{"formula": "intermetallic ZrNb₃Fe₈", "sg": "R3m, No. 160", "case": "Hf-for-Zr substitution, 1/4 substitution", "xc": "GAM", "density of states within about 0.4 eV of the Fermi level [states/eV per atom]": 0.983, "spin polarisation near the Fermi level [%]": 23.87, "net spin moment of the cell [μB]": 69.91, "largest spin moment on one atom [μB]": 2.506}
{"formula": "CaRhSb2", "sg": "R3m", "xc": "BEEF-vdW", "density of states within about 0.4 eV of the Fermi level [states/eV per atom]": 0.416}
{"formula": "yttrium scandium indium nitride (YScInN₃)", "sg": "P2/m, No. 10", "case": "C-for-N substitution (next to 3 In, 1 Sc and 2 Y), 1/12 substitution", "xc": "DFT (PBEsol)", "substitution energy [eV]": 3.54}
{"formula": "intermetallic SrMg₂PtIn(1 0 0) surface", "sg": "I4mm, No. 107", "case": "film thickness 6.6 Å", "xc": "DFT-LDA", "remark": "doubtful: it includes the strain energy of another functional's geometry", "surface energy [J/m2]": 1.04}
{"formula": "Cd4TeSe2S", "sg": "Pm", "xc": "PBEsol+D3", "remark": "doubtful: it includes the strain energy of another functional's geometry", "energy of mixing from Cd2SeS and Cd2TeSe in the P3m1 structure [meV/atom]": 1.061}
{"formula": "BiBrMnSe₂", "case": "(001) slab, about 13 Å thick, with antimony in place of the outermost bismuth", "xc": "DFT-LDA", "net moment [μB/atom]": 0.98}
{"formula": "S₂Se₄Zr₃", "sg": "C2/m, No. 12", "xc": "r2SCAN+D3(BJ)", "remark": "doubtful", "mean electron mass [m_e]": 0.52}
{"formula": "IrPTe(0 1 0) surface", "sg": "Pmn2₁, No. 31", "case": "film thickness 9.8 Å", "xc": "r2SCAN meta-GGA", "work function [eV]": 4.89}
{"formula": "intermetallic CaCu₉Cd₂", "sg": "P4/mbm, No. 127", "xc": "DFT (PBEsol)", "volume [Å³/atom]": 14.2}
{"formula": "titanium trialuminide", "sg": "I4/mmm, No. 139", "case": "La-for-Ti substitution (site 2 of 2), with 25% lanthanum", "xc": "DFT (PBEsol)", "density of states within about 0.4 eV of the Fermi level [states/eV per atom]": 0.441}
{"formula": "orthorhombic-I hafnia", "sg": "Pbca, No. 61", "xc": "GW (G0W0 from PBEsol)", "theoretical band gap [eV]": 5.82, "measured": "HfO2 (amorphous): band gap 5.7 eV (electron energy loss spectroscopy)"}
{"formula": "ScCu2O4", "sg": "I41/a", "case": "neutral H interstitial, 28-atom cell, from the pure elements", "xc": "BEEF-vdW", "remark": "doubtful: it includes the strain energy of another functional's geometry", "defect formation energy [eV]": 0.20}
{"formula": "As₂BiY₃(101̄0) surface", "sg": "P3̄m1, No. 164", "case": "film thickness 7.2 Å", "xc": "r2SCAN meta-GGA", "electron affinity [eV]": 3.63}
{"formula": "intermetallic MoRu₂Ni₂", "sg": "I4mm, No. 107", "xc": "r2SCAN meta-GGA", "density of states within about 0.4 eV of the Fermi level [states/eV per atom]": 1.191}
{"formula": "titanium selenide (Ti₃Se₄)", "sg": "C2/m, No. 12", "case": "(0 1 0) slab, film thickness 6.9 Å", "xc": "DFT (PBEsol)", "work function [eV]": 4.89}
{"formula": "nickel copper tin antimonide (NiCu₂Sn₂Sb₂)", "sg": "Cm, No. 8", "xc": "BLYP", "density of states within about 0.4 eV of the Fermi level [states/eV per atom]": 0.409}
{"formula": "MgTi", "sg": "P4/nmm", "case": "(101) surface, 10.9 Å film", "xc": "DFT (PBEsol)", "work function [eV]": 3.63}
{"formula": "gallium tin telluride (Ga₂SnTe)", "sg": "I4̄2d, No. 122", "case": "(1 1 0) slab, film thickness 10.9 Å", "xc": "r2SCAN meta-GGA", "ionization energy [eV]": 4.62}
{"formula": "C₃GeSi₄", "sg": "Pmn2₁, No. 31", "case": "neutral Si vacancy defect (next to 3 C), 32-site supercell", "xc": "r2SCAN meta-GGA", "density of states within about 0.4 eV of the Fermi level [states/eV per atom]": 0.108}
{"formula": "InSn2", "case": "(001) film, about 7 Å thick, with Sb for the outermost Sn", "xc": "sX-LDA", "remark": "doubtful", "work function [eV]": 4.80}
{"formula": "Cs2TlCl5", "sg": "I4mm", "case": "neutral Cl vacancy (1-fold site), 32-atom cell", "xc": "DFT-LDA", "net spin moment of the cell [μB]": 1, "largest spin moment on one atom [μB]": 0.375}
{"formula": "intermetallic TaIrAl", "sg": "P6̄2m, No. 189", "xc": "PET-MAD-S 1.6 (machine-learned potential)", "elastic constant C44 [GPa]": 72.48, "Poisson's ratio (Hill average)": 0.311, "longitudinal speed of sound in a polycrystal [km/s]": 4.652, "transverse speed of sound in a polycrystal [km/s]": 2.438, "elastic Debye temperature [K]": 325.6}
{"formula": "intermetallic Pt₄Ni", "sg": "I4/m, No. 87", "xc": "HSE06 hybrid DFT", "theoretical band gap [eV]": 0.00}
{"formula": "intermetallic TaNb₄Mn₅(1 0 1) surface", "sg": "P4/mmm, No. 123", "case": "film thickness 8.9 Å", "xc": "r2SCAN meta-GGA", "surface energy [J/m2]": 3.45}